[r2SCAN] tetragonal Ag2BaSiSe4 (I-42m, no. 121): lattice constant a = 7.094 Å, lattice constant c = 8.358 Å; vs experimental value: a = 7.066, c = 8.233 Å (tetragonal)
[HSE12+SOC] tetragonal NbAsO5 (1 0 0) surface (P4/n, no. 85), d_slab = 13.2 Å: electron affinity = 4.76 eV